Computed values

Formula & Symmetry & Method & Result \\
\hline
Au3Mg3Sr & P6_3/m & DFT (r2SCAN) & gold 5d occupation number per atom 9.8; E_F-referenced center of mass of the occupied Au 5d partial DOS -4.87 eV \\
C16H16N2O5S & P-1 & r2SCAN+rVV10 & carbon 2p occupation number per atom 2.7; mean energy of the filled carbon 2p states measured from the valence band edge -5.05 eV; hydrogen 1s occupation number per atom 0.7; mean energy of the filled hydrogen 1s states measured from the valence band edge -6.00 eV; oxygen 2p occupation number per atom 4.6; mean energy of the filled oxygen 2p states measured from the valence band edge -3.90 eV \\
Sr2Pd4InGe3 & P-4m2 & DFT (r2SCAN) & germanium 4s occupation number per atom 1.5; E_F-referenced center of mass of the occupied Ge 4s partial DOS -8.70 eV; germanium 4p occupation number per atom 3.0; E_F-referenced center of mass of the occupied Ge 4p partial DOS -2.96 eV \\
Ru4MnV3 & R-3m & DFT (r2SCAN) & vanadium 3d occupation number per atom 3.8; E_F-referenced center of mass of the occupied V 3d partial DOS -2.93 eV; manganese 3d occupation number per atom 5.5; E_F-referenced center of mass of the occupied Mn 3d partial DOS -3.08 eV; ruthenium 4d occupation number per atom 7.3; E_F-referenced center of mass of the occupied Ru 4d partial DOS -3.46 eV \\